crystal & space group & case & method & remark & result \\
\hline
4H-SiC & - & Ir$_{\mathrm{i}}$, 4H polytype, charge +2, spin 1/2, about Cs symmetry, nucleus: C with 4 Si at 1.86 to 2.04 Å and 1 Ir at 2.22 Å, 2.22 Å from the atom with the most spin & DD-PBE0 on HSE06 geometries & this charge is never the stable one; sensitive to the k-mesh & isotropic ¹³C hyperfine coupling constant 30.2 MHz; ¹³C anisotropic hyperfine parameter b (A∥ = a + 2b) 5.75 MHz; atomic spin population (Voronoi partitioning) 0.062 electrons \\
C & Fd-3m, cubic & S$_{\mathrm{C}}$–V$_{\mathrm{C}}$ complex, charge -1, spin 1/2, about D3d symmetry, nucleus: C with 4 C at 1.54 to 1.56 Å, 3.13 Å from the atom with the most spin, mean of 6 alike & r²SCAN on HSE06 geometries & in a test radical the isotropic part was over 25% off the all-electron value & isotropic ¹³C hyperfine coupling constant 8.95 MHz; ¹³C anisotropic hyperfine parameter b (A∥ = a + 2b) 2.13 MHz \\